Computed values

Calculations on ordered MgCd2Al0.5Ga0.5 [Amm2, orthorhombic] (1 + 1 superlattice) with DFT-PBEsol yield a mean atomic volume of 20 A^3/atom.
Calculations on Cr2Mn3In [P4/mmm] with optB86b-vdW yield a mean atomic volume of 12 A^3/atom.